Calculated properties

LAK gives AgSbSn(110) surface (F-43m) (9.5 Å thick) a work function of 4.5 eV. r²SCAN+SOC predicts that BBi₂Sc₄(001) surface (I4/mmm) (15.0 Å thick) has a surface energy of 0.5 J/m². HSE12s gives the V(Sc)× defect in GeMnSc (P31m) (27 atoms/cell) a density of states within about 0.4 eV of the Fermi level of 0.402 states/eV per atom, a spin polarisation near the Fermi level of -61.58 %, a net spin moment of the cell of 37.94 μB and a largest spin moment on one atom of 4.415 μB. hybrid DFT (HSE06) predicts that the Te(Ag) defect (site 1 of 2) in Ag₃PSe₄ (Pmn2₁) (substituted fraction x = 1/12) has a calculated widest gap near the Fermi level of 1.391 eV and a calculated gap between filled and empty levels of 0.000 eV. DFT (LDA) gives the V(Y)× defect in Mg₅Y (R32) (24 atoms/cell) a density of states within about 0.4 eV of the Fermi level of 0.572 states/eV per atom. DFT (r2SCAN) predicts that AsSe₃Ti₃(0001) surface (P6₃/m) (3.5 Å thick) has a calculated smallest direct gap of 0.483 eV. HSE12s predicts that the (110) surface of Mg3BN3 (P4/mmm) (10.9 Å film) (remark: doubtful: it includes the strain energy of another functional's geometry) has a surface energy of 0.8 J/m². MACE-MPA-0 (machine-learned potential) gives SrBi2HfS4O2 (P1) a transverse speed of sound in a polycrystal of 1.658 km/s and an elastic Debye temperature of 190.3 K. r²SCAN+SOC gives the Au(Zn)× defect (site 3 of 3) in Au₄Y₂Zn₅ (Fmmm) (33 atoms/cell) a density of states within about 0.4 eV of the Fermi level of 0.347 states/eV per atom. hybrid DFT (HSE06) predicts that the (10-10) surface of SrCaGe (P-62m) (6.9 Å film) (remark: doubtful: it includes the strain energy of another functional's geometry) has a surface energy of 0.7 J/m². BEEF-vdW predicts that a neutral P vacancy in In3GaP2As2 (Fmm2) (32-atom cell, from the pure elements) (remark: doubtful: it includes the strain energy of another functional's geometry) has a formation energy of 2.0 eV. DFT (r2SCAN) predicts that a neutral Cu interstitial in AuCu6Sn5 (P-6m2) (36-atom cell, from the pure elements) has a formation energy of -0.8 eV. MN15 predicts that the Pb(Cr)× defect in Cr₂K₂O₈Pb (R-3m) (26 atoms/cell) has a net spin moment of the cell of 2 μB and a largest spin moment on one atom of 0.418 μB. vdW-DF3-opt2 gives the Nᵢ× defect in Al₃GaPd₄ (R3) (32-atom cell, chemical potentials of the pure elements) (remark: doubtful: it includes the strain energy of another functional's geometry) a formation energy of 1.9 eV. rVV10 predicts that the Co(Ge) defect in hexagonal GST147 (substituted fraction x = 1/4) has a substitution energy of 1.2 eV. r²SCAN+rVV10 predicts that the (100) surface of Ag2HgSI2 (Cmc21) (20.3 Å film) has a surface energy of 0.3 J/m².